First-principles data

cubic Ni2Zn3Ge [Fd-3m]; r2SCAN+rVV10; magnetic moment per atom 0.00 Bohr magnetons per atom
orthorhombic Mg2GeS4 [Pnma]; r²SCAN; shallow-donor binding energy in the hydrogenic effective-mass approximation 114.9 meV; hydrogenic donor radius 6.9 Å; ε_static (point-charge screening) 9.3
3R-LaCuO2; r²SCAN; density 5.38 g/cm3; energy relative to competing phases 19 meV atom⁻¹; cohesive energy of the solid 5.87 eV/atom
BaPb2As2 [R-3m]; r2SCAN+rVV10; density 7.36 g/cm3; energy relative to competing phases -93 meV atom⁻¹; cohesive energy of the solid 3.61 eV/atom; density of states at the Fermi energy 0.00 per eV per atom